First-principles data

- tetragonal BeZnGa$_{4}$SnGeP$_{8}$ [P$\bar{4}$2$_{1}$m]: r2SCAN meta-GGA bulk modulus K 85 GPa